DFT results

When Sc7P3 [P63mc] is calculated with r²SCAN+rVV10//rev-vdW-DF2 (remark: only collinear orders in a small cell were searched), the net magnetic moment per formula unit is 1.07 μB and the largest atomic moment is 0.26 μB.